Computed values

RPBE ΔSCF on r2SCAN+rVV10 geometries run on Mo(110) slab with a p(2×1) array of O adatoms in threefold-coordinated hollows (½ monolayer), C atom (in C2H6Ga; bonded to 3 H and Ga; one of 2 alike) of reacted GaMe3 (split into C2H6Ga (on O) and CH3 (on Mo)), adsorption density 0.89 nm⁻² (remark: not checked against measurements; other products may be lower) finished: chemical shift ΔEb of the C 1s core level, vacuum-referenced by adding the adsorbate-free surface's work function, relative to C bound to 3 H and Ga in an isolated Ga(CH3)3 molecule = -0.68 eV
PBE0-D3(BJ)//ωB97X-D3(BJ) run on gaseous Mo(CO)(CNMe)⁻, doublet, anion of: carbonyl(methyl isocyanide)molybdenum finished: electronic spin-state splitting E_quartet − E_doublet = 0.29 eV